Simulation summary

| Crystal | Symmetry | Case | Method | Remark | Result |
|---|---|---|---|---|---|
| Co3NiSi4 | R3, No. 146 | - | DFT (PBEsol) | - | density of electronic states g(E) within roughly 0.2 eV on either side of the Fermi level 0.388 states/eV per atom |
| Hf2Ag | I4/mmm, No. 139 | +3% biaxial strain in the (001) plane, other dimensions held | DFT (PBEsol) | - | density of electronic states g(E) within roughly 0.2 eV on either side of the Fermi level 0.426 states/eV per atom; average Fermi velocity 4.336 10⁵ m/s; strain energy per atom 28.35 meV atom⁻¹; average of the two in-plane principal stresses (tension taken as positive) 7.102 GPa |
| ErVO4 | I-4m2, No. 119 | on the lattice of ErNbO4 | DFT (PBE) | doubtful | density of electronic states g(E) within roughly 0.2 eV on either side of the Fermi level 0.968 states/eV per atom |
| Hf4ZrCN4 | R3m, No. 160 | +2.4% uniaxial strain along [1-100] | DFT (LDA) | - | density of electronic states g(E) within roughly 0.2 eV on either side of the Fermi level 0.303 states/eV per atom |
| Ba2TiTaO6 | P4/mmm | - | DFT (PBEsol) | - | density of electronic states g(E) within roughly 0.2 eV on either side of the Fermi level 0.214 states/eV per atom |
| HgTiNSb | P3m1, No. 156 | at 8 GPa | DFT (r2SCAN) | doubtful | density of electronic states g(E) within roughly 0.2 eV on either side of the Fermi level 0.093 states/eV per atom |
| CuSn4 | Ccce, No. 68 | - | DFT (LDA) | - | density of electronic states g(E) within roughly 0.2 eV on either side of the Fermi level 0.400 states/eV per atom |
| hcp Pb | P63/mmc, No. 194 | - | PBE+rVV10L | - | density of electronic states g(E) within roughly 0.2 eV on either side of the Fermi level 0.544 states/eV per atom; average Fermi velocity 11.62 10⁵ m/s |
| HfNb | P21/m | - | DFT (PBE) | - | density of electronic states g(E) within roughly 0.2 eV on either side of the Fermi level 1.376 states/eV per atom; average Fermi velocity 2.829 10⁵ m/s |
| Nb2CuAl | Pmmm, No. 47 | - | DFT (PBEsol) | - | density of electronic states g(E) within roughly 0.2 eV on either side of the Fermi level 0.651 states/eV per atom; average Fermi velocity 3.853 10⁵ m/s; Voigt–Reuss–Hill shear modulus 57.30 GPa; VRH-averaged elastic modulus E 154.1 GPa; ν (Hill average) 0.345; polycrystalline longitudinal elastic wave velocity vl 5.708 km s⁻¹ |
| NiAg2Cu4 | I4mm, No. 107 | -1.5% biaxial strain in the (001) plane | optB88-vdW | - | density of electronic states g(E) within roughly 0.2 eV on either side of the Fermi level 0.357 states/eV per atom |
| TiSi | Cmmm | -0.5% biaxial strain in the (010) plane | DFT (PBE) | - | density of electronic states g(E) within roughly 0.2 eV on either side of the Fermi level 0.552 states/eV per atom; average Fermi velocity 4.361 10⁵ m/s; strain energy per atom 0.490 meV atom⁻¹; average of the two in-plane principal stresses (tension taken as positive) -1.059 GPa |